Simulation summary

CoCl<sub>2</sub> on Al/Co-terminated CoAl(110) with 5.5 preadsorbed C<sub>2</sub>H<sub>5</sub> per nm², in-plane cell area 0.91 nm²
functional: optB88-vdW//rev-vdW-DF2
remark: the same calculation in rev-vdW-DF2 missed its lab check on clean surfaces; the layer rearranges into a higher form than its reference, and a lower one may exist; the search may have missed a lower arrangement of the layer
chemisorption or physisorption energy (negative if bound): -1.90 eV

decomposition of Al(CH<sub>3</sub>)<sub>2</sub>Cl* to Al(CH<sub>3</sub>)<sub>2</sub>* + Cl* over Al/Ni-terminated NiAl(110) in the presence of coadsorbed PF<sub>3</sub> (3.2 nm⁻²), in-plane cell area 0.94 nm²
functional: optB88-vdW//rev-vdW-DF2
remark: the same calculation in rev-vdW-DF2 missed its lab check on clean surfaces' barriers; no saddle was found on the path
peak energy of the proposed reaction pathway with respect to the gaseous reactant: -0.76 eV
difference in the proposed energy profile's maximum, precovered minus clean surface, with the gas phase as energy zero: 0.19 eV

α-alumina (R-3c, rhombohedral), nearest-neighbor La<sub>Al</sub>–Zr<sub>Al</sub> pair, charge +1, atom: O with 3 Al at 1.85 to 2.02 Å and 1 Zr at 2.01 Å, 2.0 Å from the defect
functional: DFT (r2SCAN)
net Bader charge on O in the ground state: -1.56 e
change in O Bader charge relative to the perfect crystal: 0.11 e

AlCu (C2/m, monoclinic), random substitution of copper by fluorine, 6.0 defects per 100 lattice sites, i.e. 12% of the Cu sublattice, static lattice, directionally averaged
functional: PBEsol + Kubo-Greenwood
remark: many defects may have changed form on relaxing
residual resistivity ρ<sub>0</sub>: 65.7 μΩ·cm
ρ<sub>res</sub>/c (c = defect concentration): 11 μΩ cm per % of sites

an O dangling bond (backed by three Hf) near the interface of amorphous HfO2 on monolayer MoS2, 1.4 Å into the amorphous HfO2 from interface 2, total charge 0, reaction: O-H + H′2 → O-H′ + HH′
functional: r2SCAN+rVV10
remark: one path at one site in one model; not checked against measurements
ΔE<sub>rxn</sub>: 0.00 eV

copper dialuminide (I4/mcm, tetragonal), random substitution of aluminum by magnesium, 11.9 defects per 100 lattice sites, i.e. 18% of the Al sublattice
functional: r2SCAN on PBEsol geometries
electronic density of states at the Fermi energy, N(E<sub>F</sub>): 0.33 states/(eV atom)

a-In-Zn-O (cation ratio In:Zn = 1:2), O atom (of a hydroxyl; neighbours Zn at 1.96 Å (which has 5 O), Zn at 2.02 Å (4 O), Zn at 2.03 Å (4 O); H at 0.968 Å; 0.97 Å from the defect) at interstitial H (charge +1; as a hydroxyl; nearest metals Zn at 2.5 Å, Zn at 2.6 Å, Zn at 2.6 Å, Zn at 2.7 Å and Zn at 2.9 Å), spectral broadening 1 eV, measured ZnO peak used as the energy calibration standard
functional: r2SCAN with a full core hole
remark: such values missed their lab check; a learned potential made the glass
X-ray absorption onset E<sub>onset</sub> at the O K edge (0.25 Mb criterion): 533.69 eV
E<sub>centroid</sub> (O K-edge XAS, 528–548 eV): 539.90 eV
O K-edge XANES peak energy (peak 1 of 4): 536.1 eV
absorption peak position E<sub>peak</sub> at the O K edge (peak 2 of 4): 538.6 eV
position of the 3rd of 4 oxygen K-edge X-ray absorption peaks: 544.2 eV
energy position of peak 4 of 4 in the O K-edge X-ray absorption near-edge structure: 546.2 eV

a-In–Ga–Zn–O with cation ratio In:Ga:Zn = 1:3:2, O atom (neighbours Ga at 1.81 Å (which has 5 O), Zn at 1.87 Å (5 O), Zn at 2.01 Å (4 O); 3.03 Å from the defect) at an O vacancy holding one H (charge +1; as H on metal; the missing O was bonded to 3 Ga; nearest metals Ga at 1.8 Å, Ga at 1.8 Å, Ga at 3.3 Å, Ga at 3.4 Å and Ga at 3.4 Å)
functional: LAK ΔSCF on r2SCAN geometries
remark: not checked against measurements; a learned potential made the glass; without the cell's charged background, about 0.2 eV higher per unit of positive charge
O 1s core-level binding energy shift relative to the O average in the defect-free film: -0.87 eV